compound & symmetry & system & theory & remark & ΔE$_{sub}$ [eV] \\
\hline
MgAl & R-3m & Sn-on-Al substitution, 1 in 16 & r2SCAN meta-GGA & doubtful: it includes the strain energy of another functional's geometry & -0.1 \\